Computed values

DFT (r2SCAN) run on a-InZnO (In:Zn = 2:1), O atom (bonded to 3 In and 1 Zn; 2.59 Å from the defect) at interstitial H (charge +1; as a hydroxyl; nearest metals Zn at 2.4 Å, In at 2.8 Å, In at 2.8 Å, In at 2.9 Å and In at 3.2 Å) (remark: such values missed their lab check; a learned potential made the glass) finished: ¹⁷O QCC (C_Q) = 3.62 MHz, asymmetry parameter of the nuclear quadrupole interaction = 0.69
r2SCAN with a full core hole run on a-GaZnO (Ga:Zn = 5:1), O atom (neighbours Ga at 1.77 Å (which has 4 O), Ga at 1.79 Å (4 O)), non-defective cell, melt-quench realization 2, spectrum broadened by 1 eV, photon energies calibrated using the experimental ZnO peak (remark: not checked against measurements; a learned potential made the glass) finished: O K-edge absorption intensity at the top of peak 1 of 3 (as a cross section) = 0.96 Mb, O K-edge XAS peak cross-section (peak 2 of 3) = 0.80 Mb, σ_peak (O K-edge XAS, peak 3 of 3) = 0.47 Mb
r2SCAN+rVV10 run on α-cristobalite SiO2(101) with an F coverage of 4.9 nm⁻², ligand transfer F* + B(CH3)3 → CH3* + BF(CH3)2, which hands CH3 to a top Si atom (originally bonded to 3 O and 1 F), cell area 1.63 nm² (remark: not checked against measurements) finished: E_ads of the reactant prior to reaction (more negative = stronger binding) = -0.32 eV, energy of the separated products relative to the separated reactants = -0.22 eV, ΔE_rxn (separated reactants → adsorbed products, before desorption) = -0.58 eV, reaction energy of the product desorption step = 0.36 eV
PBEsol ΔSCF on r2SCAN+rVV10 geometries run on bare Co(0001), C atom (in C5MoO5; bonded to O and Mo, and to 3 Co of the surface) of the adsorbed product of the step Mo(CO)6 → Mo(CO)5* + CO*, coverage 1.19 per nm² (remark: its lab check passed, but had no case like this; the product may have lower forms) finished: binding energy of the C 1s photoemission line (zero at the Fermi level, calibrated using one measured line) = 285.42 eV
DD-PBE0 on HSE06 geometries run on α-Al2O3 (R-3c), pair made of Hf replacing Al and Hf replacing Al, charge 0, spin 1, about Ci symmetry, nucleus: Al with 6 O at 1.84 to 2.01 Å, 3.57 Å from the atom with the most spin, mean of 2 alike (remark: the ground state is unsure) finished: e²qQ/h of ²⁷Al = -4.84 MHz, local spin population from Voronoi analysis = 0.003 electrons
rev-vdW-DF2 run on bare Ag(111), ordered monolayer of the carboxylic acid C7HF5O2 (R-COOH → RCOO* + ½ H2, R = pentafluorophenyl) (remark: not checked against measurements; a small difference, which magnifies errors) finished: reaction energy ΔE_r per molecule inserted into the monolayer (from 2.78 to 3.47 molecules/nm², negative if downhill) = -1.1 eV, reaction energy ΔE_r per molecule inserted into the monolayer (from 3.47 to 3.97 molecules/nm², negative if downhill) = -1.0 eV
DFT (r2SCAN) run on platinum at the coincidence-lattice interface of copper (111) with the tantalum-terminated (0001) face of WC-type TaN, most stable solute position, Γ = 1/0.66 atoms/nm², 4:3 interface supercell, twisted by 30°, TaN lattice strained -0.6% and -0.6% (remark: an idealized interface, with no sites tried inside the TaN) finished: nearest Cu neighbour distance from the Pt solute = 2.44 angstrom, nearest Ta neighbour distance from the Pt solute = 2.54 angstrom, Pt solute charge from Bader analysis = -1.06 e, Hirshfeld-projected local moment on the Pt impurity atom = 0.00 μB, Pt solute Voronoi volume = 13.4 Å³
ωB97M-V with measured sublimation enthalpies and rev-vdW-DF2's formation energy of the solid run on reaction Ni(acac)2(g) + 1/3 Si3H8(g) → NiSi(s) + 2 Hacac(g) + 1/3 H2(g), Hacac: acetylacetone (enol), acac: acetylacetonate (remark: this method missed its lab check) finished: reaction enthalpy ΔH at T = 298 K = -1.90 eV
DFT (r2SCAN) run on cubic BN (F-43m) with C at 3.12% of the B positions and a dopant density of 2.7 × 10²¹ /cm³, regular array of uncharged dopant atoms, r2SCAN-optimized cell of the undoped host, site point group 3m, spin-orbit effects omitted (remark: not checked against measurements) finished: doping-induced shift of the lowest majority-spin CBM sublevel = -1.914 eV, majority-spin spectral weight of the lowest CBM sublevel = 9 %, energy shift upon doping of the second-lowest majority-spin level of the split conduction band minimum = 0.029 eV, percentage spectral weight of the second-lowest split CBM level, majority-spin channel = 66 %, majority-spin shift of the third-lowest conduction-band-edge sublevel upon doping = 0.454 eV, w_3 of the split conduction band minimum (majority spin) = 23 %
ωB97M-V/SMD//B3LYP-D4 run on TS of H3O⁺-assisted aqueous acid hydrolysis of the Al–N bond in the Al(OH)2(H2O)–NH2 cluster model of AlN, 3 further explicit waters, etchant at 1 mol/L, hydrolysis; at this point: Al-N breaks and H transfer finished: WBI(Al–N_leaving) = 0.12, net atomic charge of the aluminum centre from intrinsic atomic orbitals = 1.57 e, intrinsic atomic orbital (IAO) charge of the departing nitrogen = -0.84 e
DLPNO-CCSD(T)/CBS//B3LYP-D4 plus ωB97M-V/SMD solvation run on reaction of aqueous HF2⁻ with Si(SiH3)3-Cl (a cluster model of Si after halogen etching) that breaks the Si-Cl bond, no added explicit water, 1 mol L⁻¹ etchant, associative reaction path (remark: this method missed its lab check; with so few waters the separated reactants lie too high, so the etchant seems too reactive) finished: ΔG_RC relative to isolated reactants (T = 25 °C) = 28.0 kJ/mol, ΔG_IM relative to the sum of the isolated reactants (adduct intermediate, T = 25 °C) = -19.2 kJ/mol, Gibbs free energy of the product complex relative to the separated reactants at 25 °C = -33.5 kJ/mol
r2SCAN+rVV10 run on polar orthorhombic (Pca21) HfO2 with Gd on 12.5% of the cation sites and compensating vacancies on 3.12% of the O sites, (001) film at 0% biaxial strain, one quasi-random Hf28Gd4O62 cell, uniform polarization reversal with the polar and spacer layers swapping roles (remark: not checked against measurements) finished: polarisation switching barrier = 51.7 meV per formula unit, reaction energy of polarization switching, E_final − E_initial, without dopant rearrangement = 46.2 meV per formula unit, half of the polarisation reversal 2P_s along the c-axis = 42.9 μC/cm²